Calculated properties

Calculations on HfTiSi2(11-20) (R-3m) (3.8-Å-thick slab) with PBE yield an electron work function of 4.44 eV.
Calculations on PtSeTe(11-20) (P3m1) (7.8-Å-thick slab) with PBEsol yield an electron work function of 5.05 eV.
As measured, Ag (phase not stated) has a work function of 4.64 eV (one particular crystal face). Calculations on hcp Ag(0001) (P63/mmc) (11.8-Å-thick slab) with MS2 yield an electron work function of 4.51 eV.
Calculations on IrMoO5(010) (Amm2) (9.8-Å-thick slab) with PBE yield an electron work function of 5.23 eV.